PBE+D3(BJ) run on Hf2ZrSe6 (P-3m1), biaxially strained by +1.6% in the (0001) plane finished: elastic strain energy = 5.035 meV atom⁻¹, mean in-plane stress (negative in compression) = 2.077 GPa
GGA-PBEsol run on CdZn2SSe2 (Cm), +0.5% [100] uniaxial strain finished: elastic strain energy = 0.138 meV atom⁻¹, uniaxial stress (tension positive) = 0.372 GPa
PBE+D3(BJ) run on In3GaSe2S2 (P3m1), biaxially strained by +3% in the (0001) plane finished: elastic strain energy = 12.12 meV atom⁻¹, mean in-plane stress (negative in compression) = 2.337 GPa
GGA-PBEsol run on Mg2GaVP4 (I-4), biaxially strained by -1% in the (100) plane finished: elastic strain energy = 0.761 meV atom⁻¹, mean in-plane stress (negative in compression) = -0.564 GPa
r²SCAN+rVV10 run on WMoS2Te2 (P-6m2), [11-20], [0001] shear strain component = +0.75% finished: elastic strain energy = 0.063 meV atom⁻¹, shear component of the stress tensor = 0.129 GPa
PET-OMat-S (machine-learned potential) run on Ni3Cd3Te4 (Pm), biaxially strained by -0.8% in the (010) plane finished: elastic strain energy = 0.591 meV atom⁻¹, mean in-plane stress (negative in compression) = -0.498 GPa
EAM (force field) run on delta-Al3Ni2 (P-3m1), +1.6% uniaxial strain along [0001] finished: elastic strain energy = 1.043 meV atom⁻¹, uniaxial stress (tension positive) = 1.307 GPa
GGA-PBEsol run on high quartz (SiO2), biaxially strained by -2% in the (0001) plane finished: elastic strain energy = 5.148 meV atom⁻¹, mean in-plane stress (negative in compression) = -2.792 GPa
r²SCAN run on NaNbN2 (R-3m), biaxially strained by +3% in the (0001) plane finished: elastic strain energy = 30.70 meV atom⁻¹, mean in-plane stress (negative in compression) = 13.31 GPa
GFN1-xTB (tight binding) run on ordered Sn0.1Si0.4Ge0.5 (R3m), biaxially strained by +2% in the (0001) plane finished: elastic strain energy = 7.826 meV atom⁻¹, mean in-plane stress (negative in compression) = 2.556 GPa
PET-OMAD-S (machine-learned potential) run on ZrTi2N3 (Immm), biaxially strained by -0.5% in the (001) plane finished: elastic strain energy = 0.743 meV atom⁻¹, mean in-plane stress (negative in compression) = -2.402 GPa
PET-OMat-S (machine-learned potential) run on Pt5Ni3Ge2Si6 (Pm), -2.4% [100] uniaxial strain finished: elastic strain energy = 3.124 meV atom⁻¹, uniaxial stress (tension positive) = -3.041 GPa
PET-MAD-S 1.6 (machine-learned potential) run on AlBN2 (P3m1), -1% [11-20] uniaxial strain finished: elastic strain energy = 0.944 meV atom⁻¹, uniaxial stress (tension positive) = -3.657 GPa
GFN1-xTB (tight binding) run on ordered Si0.5Ge0.5 (P3m1), -2% [0001] uniaxial strain finished: elastic strain energy = 3.654 meV atom⁻¹, uniaxial stress (tension positive) = -2.540 GPa
SevenNet-l3i5 (machine-learned potential) run on Bi3AsO7 (P-1), biaxially strained by +1% in the (001) plane finished: elastic strain energy = 1.217 meV atom⁻¹, mean in-plane stress (negative in compression) = 1.307 GPa
r²SCAN run on ordered HgS0.5Se0.5 (P-4m2), uniaxial [001] strain of +1%, laterally clamped finished: elastic strain energy = 0.504 meV atom⁻¹, uniaxial stress (tension positive) = 0.630 GPa
PET-OMat-S (machine-learned potential) run on IrHf2NbO8 (Cmm2), +1.2% uniaxial strain along [100] finished: elastic strain energy = 2.030 meV atom⁻¹, uniaxial stress (tension positive) = 4.410 GPa
GGA-PBE run on ordered Cd0.2Zn0.8Te (I-4m2), biaxially strained by +1.5% in the (001) plane, cell otherwise fixed finished: elastic strain energy = 3.444 meV atom⁻¹, mean in-plane stress (negative in compression) = 1.283 GPa
vdW-DF-cx run on SrLaGaO4 (I4mm), biaxially strained by +1.5% in the (110) plane finished: elastic strain energy = 5.237 meV atom⁻¹, mean in-plane stress (negative in compression) = 4.050 GPa
SevenNet-l3i5 (machine-learned potential) run on Fe4O3F5 (Amm2), -0.75% [010] uniaxial strain finished: elastic strain energy = 0.264 meV atom⁻¹, uniaxial stress (tension positive) = -0.989 GPa
PET-MAD-S 1.6 (machine-learned potential) run on vacancy-ordered double perovskite Cs2TeCl6, uniaxial [110] strain of -2.4%, laterally clamped finished: elastic strain energy = 1.432 meV atom⁻¹, uniaxial stress (tension positive) = -0.605 GPa
MACE-MPA-0 (machine-learned potential) run on rutile RuO2, biaxially strained by +1.2% in the (001) plane finished: elastic strain energy = 2.158 meV atom⁻¹, mean in-plane stress (negative in compression) = 2.616 GPa
PET-OMAD-S (machine-learned potential) run on ordered Sn0.25Ge0.75 (P-4m2), biaxially strained by +2% in the (100) plane finished: elastic strain energy = 6.628 meV atom⁻¹, mean in-plane stress (negative in compression) = 2.061 GPa
PET-OMat-S (machine-learned potential) run on M'-YTaO4 (P2/c), biaxially strained by -3.6% in the (001) plane finished: elastic strain energy = 26.04 meV atom⁻¹, mean in-plane stress (negative in compression) = -9.909 GPa